Computed values

With r2SCAN, we obtain for Ti5Si3 in P63/mcm (Mn5Si3-type structure, in tension along [10-10], other stresses relaxed) (remark: past the first instability in r2SCAN) a true stress at 20% elongation of 29.4 GPa, a true stress at 22.5% elongation of 30.5 GPa, a true stress at 25% elongation of 31.0 GPa, a true stress at 27.5% elongation of 31.0 GPa and a true stress at 30% elongation of 20.1 GPa.
Calculations on a surface Ga atom (bonded to 3 As, and to P of the adsorbate; 0.5 Å below the adsorbate-free surface's top heavy atom) beside intact adsorbed PH3 on bare GaAs(110) (coverage 0.74 per nm²) with r2SCAN on r2SCAN+rVV10 geometries yield an atoms-in-molecules (AIM) charge on Ga in the ground state of 0.69 e and a net Bader charge of the core-ionized gallium atom, core-hole charge included of 0.63 e.
With harmonic transition-state theory on RPBE//rev-vdW-DF2, we obtain for bond cleavage in CH3CH(CH3)OH* to yield CH3CH(CH3)O* and H* on Mo(110) with an acetylacetonate adlayer of 2.3 ligands nm⁻² (1.75 nm² cell, acac: acetylacetonate) (remark: the layer has a lower arrangement that the search missed; may be too fast, as any rise to the separated fragments isn't counted; the reactant is unbound in this method, so this means little) a log10 of the forward rate coefficient in s⁻¹ at 200 °C of 13.0, a log10 of the forward rate coefficient in s⁻¹ at 300 °C of 13.1 and a log10 of the forward rate coefficient in s⁻¹ at 400 °C of 13.1.
With HISS, we obtain for a complex of hydrogen with silicon-site nitrogen close to where Si2N2O meets (001)-oriented Si (3.9 Å deep in Si, measured from interface 1) (remark: one site in one model; an unsure charge correction; the same calculation in HSE06 missed its lab check) a thermodynamic transition level ε(+2/+1) relative to the Si valence band maximum of 0.24 eV.
Calculations on an O atom (bonded to 1 Ga and 2 Zn; 1.96 Å from the defect) at an O vacancy (charge +2; the missing O was bonded to 2 Ga and 1 Zn; nearest metals Ga at 1.9 Å, Ga at 2.0 Å, Zn at 2.0 Å, Zn at 3.2 Å and Ga at 3.3 Å) in amorphous ternary oxide containing gallium and zinc in a mole ratio of 2 to 1 with r2SCAN (remark: such values missed their lab check; a learned potential made the glass; includes a lasting rearrangement of the glass) yield a NQCC C_Q for ¹⁷O of 5.40 MHz and a quadrupolar asymmetry parameter η_Q of 0.40.
Calculations on dissolved Ge in IrO2 in P42/mnm (rich limits set by the pure elements or spontaneous vacancies, ignoring other compounds) with PBEsol on r2SCAN geometries (remark: the same calculation in r2SCAN missed its lab check) yield an equilibrium activation energy for diffusion by the Ir vacancy mechanism, relative to its most stable site (Ir-rich limit) of 7.69 eV and an activation energy for Ir-vacancy-mediated diffusion at equilibrium under O-rich conditions, referenced to the most stable site of 5.03 eV.
Calculations on N_O point defect close to the interface of amorphous Al2O3 on amorphous InGa3Zn2O8 (in the amorphous InGa3Zn2O8, 2.5 Å away from interface 1) with HISS (remark: one site in one model; a metastable level in HSE06; the same calculation in HSE06 missed its lab check) yield a 0/-1 CTL referenced to the VBM of amorphous InGa3Zn2O8 of 2.29 eV.
With r2SCAN ΔSCF on HSE06 geometries, we obtain for an O atom (bonded to 2 Si at 1.61 to 1.63 Å with an angle of 142°; 2.1 Å from the defect's centre; 5.5 Å into the amorphous SiO2 from the other interface) at a Si dangling bond (backed by three O) with added Cl (charge 0; 5.7 Å into the amorphous SiO2 from the interface) in a stack of nitrided SiO2/Si(001) (remark: atoms' shifts narrowly missed their lab check; one small model of the interface) an O 1s core-level shift with respect to the mean binding energy in the interior of a-SiO2 without the defect of 0.38 eV.
With HSE06 (partly with r2SCAN force constants) + T-matrix and Boltzmann transport, we obtain for Ga-site Pb (PbGa) in rhombohedral IGZO (ZnInGaO4) in R3m, no. 160 (modeled as ordered, 1 x 10^20 defects per cm^3 of charge +1, ignoring phonon scattering by free carriers, mean over all directions) (remark: the same calculation in r2SCAN missed its lab check on dopants that give free carriers; the defect's scattering is probably a little low; the real, disordered material conducts heat much less well; probably a little high, from the phonon mesh) a suppression of the phonon thermal conductivity at 300 K of 24 % and an increase in thermal resistivity at 300 K of 13 m K/kW.
Calculations on Pt migration by the vacancy mechanism in TiSi2 in Cmcm (on Si's site, paired with a vacancy of Si, axes a < c < b) with r2SCAN (remark: not checked against measurements) yield a solute–vacancy binding enthalpy at 0 K (positive when the pair is bound) of -0.22 eV.
With DD-r2SCAN + one-dimensional multiphonon theory with HSE06 coupling, we obtain for N-site C next to an interstitial H atom (C_N–H_i) in β-trisilicon tetranitride (on N bonded to 3 Si at 1.74 Å on average, magnetization 1 μB per cell at charge -1 and 0 μB per cell at charge -2, not the lowest-energy form at charge -1) (remark: one charge is never the lowest (negative U); the pair isn't bound at some charges; one vibration describes it poorly; such values missed their lab check badly, and real capture can be far faster) a direct nonradiative multiphonon electron capture cross section at T = 300 K, initial charge state -1 of 1.3e-17 cm².
Calculations on the reaction Ni(CH2CHCH2)(Cp)* + O* → Ni(CH2CHCH2)* + cyclo[CH(O)CHCHCHCH]* on Ni(111) with r2SCAN+rVV10//rev-vdW-DF2 (remark: the same calculation in rev-vdW-DF2 missed its lab check; its magnetic state may differ from rev-vdW-DF2's; the path may rise further; a lower minimum lies just before the saddle; only an estimate, as no saddle converged) yield a ΔE‡ from the separately adsorbed reactants of 0.27 eV.
Calculations on Si on Ga's site with added H near the interface of Al2O3 on GaN(0001) (Ga-face GaN(0001)/Al2O3, interface no. 1, 3.5 Å on the GaN side) with HSE06 (remark: one site in one model; one charge is only metastable; the passivant doesn't stay bonded at the defect; its depth differs with its charge; this method missed its lab check) yield a (+2/+1) charge transition level above the VBM of GaN of 3.83 eV.
Calculations on the reaction SiH2Br2(g) → SiH2Br* + Br* (dissociative adsorption) at the two atoms of one dimer (bare Ge and bare Ge) on Ge(001)-(2×1):H surface, apart from the reacting sites (2.56 nm² slab cell) with transition-state theory on HSE06-D3(BJ)//r2SCAN+rVV10 (remark: r2SCAN+rVV10 missed its lab check on barriers; a barrierless path may exist) yield a lg(r/s⁻¹) per free surface site, gas → TS, 1 Torr, 300 °C of 3.8, a lg(r/s⁻¹) per free surface site, gas → TS, 1 Torr, 400 °C of 3.3, a lg(r/s⁻¹) per free surface site, gas → TS, 1 Torr, 500 °C of 3.0, a log₁₀ of the first-order rate constant for reaction from the adsorbed state, in s⁻¹, at 300 °C of 10.4, a log₁₀ of the first-order rate constant for reaction from the adsorbed state, in s⁻¹, at 400 °C of 10.6 and a log₁₀ of the first-order rate constant for reaction from the adsorbed state, in s⁻¹, at 500 °C of 10.8.
With HSE06, we obtain for Si on Y's site in cubic Y2O3 in Ia-3 (charge +2, spin 1/2, on the Y site with 6 O at a mean 2.28 Å, about C1 symmetry, nucleus: Y with 6 O at 2.21 to 2.53 Å, 2.34 Å from the atom with the most spin) (remark: the isotropic part lacks core polarization) a smallest-magnitude principal value of the ⁸⁹Y hyperfine tensor of 5.18 MHz, a ⁸⁹Y principal hyperfine coupling constant (intermediate in magnitude) of 5.41 MHz and a ⁸⁹Y hyperfine A-tensor eigenvalue of largest magnitude of 5.70 MHz.
With PBEsol ΔSCF on r2SCAN+rVV10 geometries, we obtain for a surface Ni atom (bonded to 6 Al and 4 Ni, and to Cl and W of the adsorbate; level with the adsorbate-free surface's top heavy atom) beside intact adsorbed WCl6 on bare NiAl(110) (coverage 1.08 per nm²) (remark: its lab check passed, but had no case like this; partly dissociated, with a bond stretched by over 18%; may be in another magnetic state; at best metastable, as a reacted form is lower) a BE(Ni 2p3/2) relative to the Fermi edge with single-line experimental calibration of 852.73 eV and a Ni 2p3/2 CLS relative to the substrate component of -0.14 eV.
With r2SCAN+rVV10, we obtain for Al-substituted polar orthorhombic HfO2 with Al on 12.5% of cation sites and 3.12% of the O sites vacant to compensate it (0% biaxially strained (001) film, disorder represented by a single Hf28Al4O62 SQS, concerted polarization flip via Pbcm as the oxygens pass between cations from one side of their plane to the other) (remark: a more distorted form of the stress-free polar phase is lower) a mean anion travel with respect to the cation sublattice of 0.906 Å and a mean effective charge of an anion over its switching displacement of -2.03 e.
With LDA, we obtain for nonpolar layered hexagonal AlN in which the layers are held flat, calcium substitutes for 12.5% of the cations and 4.17% of the nitrogen sites are left empty to compensate (stress-free, Al42Ca6N46 SQS supercell, one configuration) (remark: not checked against measurements) a ΔE vs. wurtzite (B4) of 143.5 meV per formula unit.
With HSE06, we obtain for Al-site Hf next to an interstitial H atom (Hf_Al–H_i) in aluminium nitride (AlN) (charge -1, spin 1/2, about C1 symmetry, nucleus: Al with 4 N at 1.87 to 1.90 Å, 5.25 Å from the atom with the most spin) (remark: rough, as it's sensitive to the k-mesh; the isotropic part lacks core polarization) a smallest-magnitude principal value of the ²⁷Al hyperfine tensor of 30.6 MHz, a ²⁷Al principal hyperfine constant A_ii (middle in magnitude) of 30.6 MHz and a largest-magnitude principal value of the ²⁷Al hyperfine tensor of 34.2 MHz.
Calculations on scission of surface-bound CHCHCHCHCCH into surface-bound CHCHCHCH and CHC on the Hf/N termination of HfN(100) with optB88-vdW//rev-vdW-DF2 (remark: not checked against measurements) yield a reaction energy with each species adsorbed separately of 0.53 eV.
With HSE06 on r2SCAN geometries, we obtain for an O atom (bonded to 1 In and 2 Ga; 3.78 Å from the defect) at interstitial H (charge -1; as H on metal; nearest metals In at 1.8 Å, In at 2.1 Å, Ga at 2.7 Å, In at 3.2 Å and Ga at 3.4 Å) in amorphous ternary oxide containing indium and gallium in a mole ratio of 1 to 1 (remark: such values missed their lab check; a learned potential made the glass; usually not the lowest form at this charge; includes a lasting rearrangement of the glass) a NQCC C_Q for ¹⁷O of 5.65 MHz.
With r2SCAN, we obtain for Fe on Si's site in RuSi in Pm-3m (remark: not checked against measurements) a dissolution energy of Fe with elemental bulk Fe and Si as reference states of 0.61 eV.
With PBEsol on rescaled r2SCAN geometries, we obtain for a freestanding NW (wire axis ∥ [2-1-10], D = 1.18 nm) of hexagonal tantalum disilicide (TaSi2) in P6222, no. 180 (36 atoms per unit cell, composition Ta12Si24) (remark: not checked against measurements; partly reconstructed from the ideal cut) an excess energy with respect to bulk at 0 K of 0.801 eV per atom and a surface excess energy based on nominal area at 0 K of 2.63 J/m^2.
With a mean-field microkinetic model on RPBE//rev-vdW-DF2 (worse than guessing on published processes), we obtain for thermal-mode ALD of NiSi2, step 1 Ni(CH2CHCH2)2, step 2 SiCl4, step 3 H2, on the Si-terminated NiSi2(111) growth surface (doses: 10 Pa for 2 s then 100 Pa for 10 s then 100 Pa for 10 s, with 5 s purges) (remark: this model missed its lab check; growth from the precursor alone may be false; the model has no sink for the precursor's carbon, so any that stays limits growth; saturation is unsure, as dense layers rebuild the surface; no growth of NiSi2; that may be false, as this functional puts deposition too far uphill) a net Ni growth per cycle at 100 °C of 0.0057 atoms/nm² and a net Si growth per cycle at 100 °C of 0.00 atoms/nm².
With DD-PBE0 on HSE06 geometries, we obtain for a Si antisite on the Hf site next to Hf-site Ti (SiHf–TiHf) in tetragonal hafnium(IV) silicate (HfSiO4) in I41/amd, no. 141 (charge -1, spin 1/2, about Cs symmetry, nucleus: Si with 4 O at 1.62 to 1.63 Å, 3.41 Å from the atom with the most spin) (remark: the isotropic part lacks core polarization) an isotropic hyperfine interaction with the ²⁹Si nucleus of -6.00 MHz and an anisotropic HF interaction constant b for ²⁹Si (defined by A∥ = a + 2b) of -0.73 MHz.
With TASK, we obtain for an O vacancy with added N near the interface of amorphous SiO2 on amorphous InGaZnO4 (model 2) (1.3 Å into the amorphous InGaZnO4 from interface 2) (remark: one site in one model; the glass itself may hold the carrier; the defect moves or rebonds away from this site; includes a wider rearrangement of the stack; an unsure charge correction; the same calculation in HSE06 missed its lab check) a +5/+2 CTL referenced to the VBM of amorphous InGaZnO4 of 0.75 eV.
With r2SCAN, we obtain for the C atom occupying an interfacial Si site in the NiSi2(111)/3C-SiC(111) coincidence structure (both slabs Si-terminated) (Γ = 1/1.13 atoms/nm², 9:13 interface supercell, twisted by 13.9°, SiC lattice strained 2.9% and 2.9%) (remark: not checked against measurements; an idealized interface, with no sites tried inside the SiC; the conductor would break within itself first; includes a transfer of charge that parted faces wouldn't have) a free-surface segregation energy from its most stable form, off the lattice sites beside an empty Si site, in bulk NiSi2 (negative if bound) (solute on the SiC fracture surface) of -1.92 eV.
With HSE06+D3(BJ), we obtain for interstitially incorporated O close to where an amorphous SiO2 film meets a single layer of MoS2 (0.2 Å into the monolayer MoS2 from interface 1, bonded to 1 S at charge 0, bonded to 1 S at charge -2, Fermi level at the VBM of monolayer MoS2, against O2 molecules) (remark: one site in one model; includes a wider rearrangement of the stack; not converged with the cell's size; not checked against measurements) a formation energy for a defect charge of -2 of 3.85 eV.
With PBE0-D3(BJ)/SMD//B3LYP-D4, we obtain for attack by H3PO4(aq) on the SiON model cluster SiF3-OSi(NH2)3 with rupture of the Si–O bond (3 additional explicit H₂O, etchant at 1 mol L⁻¹, associative reaction path) (remark: this method missed its lab check; the change with temperature is unreliable) a log10 of the per-bond transition state theory rate in s⁻¹ at 80 °C in 1 M etchant of 8.8 and a log10 of the per-bond transition state theory rate in s⁻¹ at 160 °C in 1 M etchant of 9.6.
Calculations on Hf-site Sn next to Hf-site Ta (SnHf–TaHf) in baddeleyite-type hafnium dioxide (total spin moment of 0 μB in the -1 charge state and 1 μB in the -2 charge state, with a metastable structure in the -1 charge state) with r2SCAN (remark: the host also self-traps holes; such energies were too low in their lab check) yield a vertical luminescence energy for valence-band hole capture, initial defect charge -2 of 3.45 eV.
With r2SCAN, we obtain for interstitial O in amorphous Ga-Zn oxide (Ga:Zn = 1:2) (at a site where it rests at charge 0 as a peroxide ion, with O bonded to Ga at 1.86 Å, Zn at 2.09 Å, and O bonded to Zn at 1.91 Å, Zn at 2.12 Å) (remark: a learned potential made the glass; not checked against measurements, and a related check on crystals missed; a single hole may be bound too weakly; one site in one model; includes a lasting rearrangement of the glass; a lower form of another sort isn't counted) a correlation energy U of -0.36 eV.
With r2SCAN+rVV10, we obtain for the band of the O-H stretch of weakly hydrogen-bonded OH bonded to Si (the higher in wavenumber of 2 such; 2 modes per cell) at the reacting site before the step O-SiMe3* + MoO2Cl2 → O-MoO2Cl* + SiMe3Cl (earlier: SiMe3(NMe2) binds at O-H and loses NMe2 as HNMe2) on α-cristobalite SiO2(101) with 4.9 single silanols per nm² (1.6 nm² cell) (remark: such values missed their lab check in r2SCAN+rVV10) a harmonic vibrational frequency (intensity-weighted average) of 3751 cm-1 and a harmonic wavenumber after deuteration (H → D) of 2732 cm-1.